Rb4ZrSe4 (space group P-43m) by hybrid DFT (HSE06) => calculated smallest valence-to-conduction band gap at the same k-point 3.701 eV
R8 germanium, +2.4% biaxial strain in the (0001) plane by DFT-PBE => out-of-plane strain ε⊥ for the (0001) orientation -1.418 %
W3Ag (space group P2/m), +3% biaxial strain in the (010) plane by EAM (force field) => strain energy per atom 39.33 meV atom⁻¹, ⟨σ∥⟩ (tension positive) 12.09 GPa
ScInN2 (space group P4/mmm) by SevenNet-l3i5 (machine-learned potential) => frequency of the lowest Γ-point optical mode (negative values denote imaginary frequencies) 147.8 1/cm